## GaPO3ClF (space group P3)
the Bethe-Salpeter equation for an X-ray absorption spectrum (on r2SCAN's bands) results
σ_abs at the first F K-edge XAS peak (BSE): 1.54 Mb

## GaSO3Cl2F (space group P1)
the Bethe-Salpeter equation for an X-ray absorption spectrum (on r2SCAN's bands) results
σ_abs at the first F K-edge XAS peak (BSE): 3.35 Mb

## NF3 (space group R3c)
the Bethe-Salpeter equation for an X-ray absorption spectrum (on r2SCAN's bands) results
σ_abs at the first F K-edge XAS peak (BSE): 4.79 Mb